Calculated properties

When Vac_Pt^{0} in VFePtPd intermetallic in I-4m2 (32-atom supercell) is calculated with PBEsol (remark: doubtful), the electronic density of states near the Fermi level (within about 0.4 eV) is 0.953 states/eV per atom, the spin polarization near EF is -55.36 %, the total magnetic moment per cell is 11.19 Bohr magnetons and the highest spin magnetic moment among all atomic sites is 2.616 Bohr magnetons. We ran HSE06 on H_i^{0} in lanthanum rhodium oxide La4RhO7 in C2/m (36-atom supercell) and found that its electronic density of states near the Fermi level (within about 0.4 eV) is 0.096 states/eV per atom. We ran r2SCAN+D3(BJ)-ATM on Cd_In in zirconium indium germanide Zr4InGe in P4/mcc (x_Cd = 25%) and found that its electronic density of states near the Fermi level (within about 0.4 eV) is 0.821 states/eV per atom. We ran PBEsol on Ga_In in Hf3Fe2In3 intermetallic in P31m (1 out of 9) and found that its electronic density of states near the Fermi level (within about 0.4 eV) is 0.779 states/eV per atom. We ran LDA on Zr3Fe2Cu intermetallic in P4/mmm (remark: doubtful: the average over energy may be far from the value at the Fermi level itself, and can even change the other way) and found that its electronic density of states near the Fermi level (within about 0.4 eV) is 0.879 states/eV per atom. We ran r2SCAN on a neutral Sr vacancy (3-fold site) in Sr5Pd2Ag in Fmmm (32-atom cell) and found that its electronic density of states near the Fermi level (within about 0.4 eV) is 0.590 states/eV per atom. We ran r2SCAN+D3(BJ) on Ga2AlPAs2 in C2/m and found that its electronic density of states near the Fermi level (within about 0.4 eV) is 0.420 states/eV per atom and its E_mix (ref. Al3PAs2 and Ga3PAs2, both Immm) is 13.31 meV/atom. When O_N (site 2 of 3) in zirconium niobium molybdenum nitride Zr3Nb2MoN6 in P-6m2 (x_O = 16.7%) is calculated with r2SCAN+SOC, the electronic density of states near the Fermi level (within about 0.4 eV) is 0.370 states/eV per atom. We ran v2-sregTM on PdErAsP in P4/nmm and found that its electronic density of states near the Fermi level (within about 0.4 eV) is 1.004 states/eV per atom, its spin polarization near EF is -35.16 % and its highest spin magnetic moment among all atomic sites is 2.773 Bohr magnetons. We ran HISS on V_Mo^{0} (next to 6 As, 3 Mo and 2 Nb) in niobium molybdenum arsenide NbMo3As6 in Cm (30-atom supercell) and found that its electronic density of states near the Fermi level (within about 0.4 eV) is 0.273 states/eV per atom. We ran HSE06+D3(BJ) on Sn_S^{0} (site 2 of 6) in SnHfS3Te in Cm (24-atom supercell) and found that its electronic density of states near the Fermi level (within about 0.4 eV) is 0.074 states/eV per atom. We ran r2SCAN+SOC on Li8Pb3 intermetallic in C2/m and found that its electronic density of states near the Fermi level (within about 0.4 eV) is 0.205 states/eV per atom. We ran PBEsol on Co substituting for Ni in Sr2NiCuSb2 in P-6m2 (1 in 4) (remark: doubtful) and found that its electronic density of states near the Fermi level (within about 0.4 eV) is 0.471 states/eV per atom. When a neutral Bi-on-Ag antisite (site 2 of 3) in Ba2Ag4Sn3Bi in P-4m2 (30-atom cell) is calculated with r2SCAN+SOC, the electronic density of states near the Fermi level (within about 0.4 eV) is 0.395 states/eV per atom. When Zr substituting for Nb (next to 4 Nb and 8 Pt) in Nb4RhPt3 in P4/mmm (1 in 16) is calculated with HSE06, the electronic density of states near the Fermi level (within about 0.4 eV) is 0.517 states/eV per atom. When Sb_Rh^{0} (site 2 of 3) in strontium rhodium tin antimonide Sr2Rh4Sn3Sb in P-4m2 (30-atom supercell) is calculated with r2SCAN, the electronic density of states near the Fermi level (within about 0.4 eV) is 0.504 states/eV per atom. When Y2FeAl2Ga4 in I4/mmm is calculated with LDA, the electronic density of states near the Fermi level (within about 0.4 eV) is 0.499 states/eV per atom, the spin polarization near EF is -30.26 %, the highest spin magnetic moment among all atomic sites is 1.033 Bohr magnetons, the E_MCA (positive: easy axis, negative: easy plane) is -0.004 meV/atom, the magneto-crystalline anisotropy energy (MAE) per volume (positive values favour an easy axis) is -0.036 MJ/m³ and the orbital magnetic moment of the most magnetic element is 0.071 Bohr magnetons. We ran MS-PBEl on the barium gold silicide Ba2Au3Si in Pmm2 and found that its electronic density of states near the Fermi level (within about 0.4 eV) is 0.537 states/eV per atom. We ran vdW-DF3-opt2 on the titanium ruthenium phosphide TiRu3P2 in Pmc2_1 and found that its electronic density of states near the Fermi level (within about 0.4 eV) is 0.465 states/eV per atom. When VWMoRu intermetallic in F-43m is calculated with PBEsol, the electronic density of states near the Fermi level (within about 0.4 eV) is 1.002 states/eV per atom. We ran HSEsol on V_Cu^{0} in NbPdCu4 intermetallic in F-43m (24-atom supercell) and found that its electronic density of states near the Fermi level (within about 0.4 eV) is 0.374 states/eV per atom. We ran r2SCAN on V_Ni^{0} (next to 6 Ni and 6 Rh) in Rh3Ni5 intermetallic in I-4m2 (32-atom supercell) and found that its electronic density of states near the Fermi level (within about 0.4 eV) is 1.099 states/eV per atom, its spin polarization near EF is -46.87 %, its total magnetic moment per cell is 28.98 Bohr magnetons and its highest spin magnetic moment among all atomic sites is 1.028 Bohr magnetons. We ran PBEsol on the ruthenium aluminum silicide Ru3Al2Si in P2/m and found that its electronic density of states near the Fermi level (within about 0.4 eV) is 0.555 states/eV per atom. We ran HSE06 on Nb_Ti (site 2 of 2) in GaTi4C2Se in P-6m2 (1 out of 16) and found that its electronic density of states near the Fermi level (within about 0.4 eV) is 0.227 states/eV per atom. We ran r2SCAN on V_Ti^{0} (8-fold site) in Ti3IrCo2 intermetallic in P4/mmm (24-atom supercell) and found that its electronic density of states near the Fermi level (within about 0.4 eV) is 0.592 states/eV per atom and its spin polarization near EF is 44.53 %. We ran HSE06 on V_Ir^{0} (4-fold site) in yttrium iridium germanide Y4Ir7Ge6 in Im-3m (34-atom supercell) and found that its electronic density of states near the Fermi level (within about 0.4 eV) is 0.288 states/eV per atom. When Pt_Cu^{0} (site 1 of 2) in FePtCu2 intermetallic in I-4m2 (32-atom supercell) is calculated with PBEsol, the electronic density of states near the Fermi level (within about 0.4 eV) is 0.720 states/eV per atom, the spin polarization near EF is -54.52 % and the highest spin magnetic moment among all atomic sites is 2.944 Bohr magnetons. When P_S (site 1 of 4) in ordered Hf0.6Zr0.4S1.6Te0.4 in P-3m1 (1 out of 32) is calculated with HSE06+D3(BJ), the electronic density of states near the Fermi level (within about 0.4 eV) is 0.106 states/eV per atom. When Br_Te (site 1 of 3) in hafnium telluride Hf5Te8 in C2/m (1 out of 16) is calculated with r2SCAN, the electronic density of states near the Fermi level (within about 0.4 eV) is 0.470 states/eV per atom. We ran r2SCAN on Sn_i^{0} in zirconium tin sulfide Zr5Sn3S in P6_3/mcm (36-atom supercell) (remark: doubtful: the average over energy may be far from the value at the Fermi level itself, and can even change the other way) and found that its electronic density of states near the Fermi level (within about 0.4 eV) is 0.444 states/eV per atom. When Fe4RhPt intermetallic in F-43m is calculated with SOGGA11, the electronic density of states near the Fermi level (within about 0.4 eV) is 1.221 states/eV per atom, the spin polarization near EF is 27.92 % and the highest spin magnetic moment among all atomic sites is 2.178 Bohr magnetons. We ran N12 on Cu_Al^{0} (site 2 of 4) in Rh2CuAgAl8 intermetallic in P-1 (24-atom supercell) and found that its electronic density of states near the Fermi level (within about 0.4 eV) is 0.255 states/eV per atom.